Crystal & Space group & Case & experimental value & Method & Result \\
\hline
ordered Hf0.75Ti0.25Pd3 & No. 164 & - & - & HSE03 & DOS near E_F (about ±0.4 eV) 0.184 states/eV per atom \\
Ti6Nb3FeRu2 & No. 65 & - & - & DFT (r2SCAN) & DOS near E_F (about ±0.4 eV) 0.799 states/eV per atom \\
Ni5B2 & No. 65 & non-spin-polarized & - & hybrid DFT (HSE06) & DOS near E_F (about ±0.4 eV) 0.537 states/eV per atom; E − E(FM start) 166.0 meV per Ni atom \\
ordered Al0.875In0.125As & No. 164 & - & - & DFT (LDA) & DOS near E_F (about ±0.4 eV) 0.274 states/eV per atom \\
Y2Zn17 & No. 166 & - & - & DFT (LDA) & DOS near E_F (about ±0.4 eV) 0.244 states/eV per atom \\
HfNb3Co8Ru4 & Pm-3m & - & - & hybrid DFT (HSE06) & DOS near E_F (about ±0.4 eV) 0.603 states/eV per atom; spin polarization near E_F 24.01 %; maximum local spin moment 1.923 μ_B \\
La3Pd4Ag4 & Immm & - & - & optB88-vdW & DOS near E_F (about ±0.4 eV) 0.495 states/eV per atom \\
MnMoF6 & P63/mmc & - & - & DFT (r2SCAN) & DOS near E_F (about ±0.4 eV) 0.314 states/eV per atom; spin polarization near E_F 91.29 %; maximum local spin moment 4.786 μ_B \\
HfZrC2 & P-6m2 & - & - & SOGGA & DOS near E_F (about ±0.4 eV) 0.173 states/eV per atom; energy relative to the ordered P63/mmc structure 5.580 meV atom⁻¹ \\
Fe5Ge3 & No. 140 & - & Fe5Ge3 (B8_2, P63/mmc): ordered moment = 1.9 μB (for Fe, 0 K, 2d site) & WC & DOS near E_F (about ±0.4 eV) 0.901 states/eV per atom; spin polarization near E_F -50.56 %; maximum local spin moment 2.086 μ_B \\
Ir7Ni5 & No. 25 & - & - & DFT (r2SCAN) & DOS near E_F (about ±0.4 eV) 1.334 states/eV per atom \\
Mn5Pt & No. 65 & shear strain of +2.25% between the [001] and [100] directions & - & hybrid DFT (HSE06) & DOS near E_F (about ±0.4 eV) 0.373 states/eV per atom \\
alpha-cobalt & No. 194 & udud magnetic order & Co (P63/mmc): ordered moment = 1.72 μB (for Co, 0 K, neutron diffraction) & SOGGA & DOS near E_F (about ±0.4 eV) 2.583 states/eV per atom; maximum local spin moment 0.000 μ_B; ΔE with respect to the parallel-spin start 191.6 meV per Co atom \\
TiW2CrN4 & No. 156 & - & - & DFT (PBEsol) & DOS near E_F (about ±0.4 eV) 0.509 states/eV per atom \\
Au8In2SnPbSb4 & No. 65 & - & - & AM05 & DOS near E_F (about ±0.4 eV) 0.440 states/eV per atom \\
MgNi2Te3 & No. 182 & under biaxial strain of +1.6% in the (0001) plane, other dimensions fixed & - & SCAN & DOS near E_F (about ±0.4 eV) 0.600 states/eV per atom \\